Calculated properties

| crystal | symmetry | functional | remark | formation energy [eV/atom] |
|---|---|---|---|---|
| CaLaAgCu | No. 216 | DFT-PBEsol | - | -0.2 |
| Ba₂LaRuO₆ | No. 2 | DFT (LDA) | not the ground state; doubtful: it includes the strain energy of another functional's geometry | -2.8 |
| Ag₂AlBSe₄ | No. 82 | r2SCAN+D3(BJ) | doubtful: it includes the strain energy of another functional's geometry | -0.4 |
| ZrTiZn2Cu2In2 | P-4m2 | DFT-PBEsol | - | -0.1 |
| AuInSn₂ | No. 123 | MS2 | - | -0.1 |
| Cd2OS | Cm | r2SCAN+D3(BJ)-ATM | - | -1.0 |
| AlPSe₃ | No. 12 | rVV10 | - | -0.3 |
| K2Na2Cd4BiAs3 | I4mm | DFT (LDA) | doubtful: it includes the strain energy of another functional's geometry | -0.3 |
| CuIn₂SnBi | No. 156 | DFT-PBEsol | - | 0.1 |
| WV₂N | No. 12 | DFT-r2SCAN | - | -0.6 |
| ScLa₂ | No. 15 | optB88-vdW | doubtful: it includes the strain energy of another functional's geometry | 0.1 |
| Ga₄As₂BiP | No. 82 | DFT-r2SCAN | - | -0.3 |